With HSE06, we obtain for Si on Ga's site with added H near the interface of Si3N4 on the polar faces of GaN (5.9 Å from the Si<sub>3</sub>N<sub>4</sub>/Ga-face GaN(0001) interface (interface 1), on the GaN side) (remark: one site in one model; not checked against measurements) a binding energy (positive if bound) relative to interstitial H 4.9 Å into the GaN, Fermi level at the CBM of GaN of 0.63 eV.